Calculated properties

barium indium aluminum selenide Ba2InAlSe5 (Cmc21, #36), T/K = 300 / r²SCAN+rVV10 / a-axis lattice thermal conductivity 1.5 W/m-K / lattice thermal conductivity κl in the b direction 0.56 W/m-K / c-axis lattice thermal conductivity 0.78 W/m-K